Computed values

| formula | case | functional | remark | result |
|---|---|---|---|---|
| clean Cu(110) single-crystal surface | ordered monolayer of the thiol C4H10S (R-SH → RS* + ½ H2, R = butyl), 3.72 molecules per nm², 1 per cell | BEEF-vdW on rev-vdW-DF2 geometries | this kind of calculation missed its lab check; without the metal adatoms that real thiolates bind; such changes were mostly too negative; a thicker slab binds a little more weakly | work function shift relative to the uncoated surface -0.64 eV |
| bare ZnO(10-10) in the wurtzite structure | ordered monolayer of the thiol C11H24S (R-SH → RS* + H*, R = undecyl, H* on a surface anion), 4.47 molecules per nm², 3 per cell | BEEF-vdW on rev-vdW-DF2 geometries | this kind of calculation missed its lab check; such changes were mostly too negative | work function change upon coating (vacuum level shift, no band bending) -0.71 eV |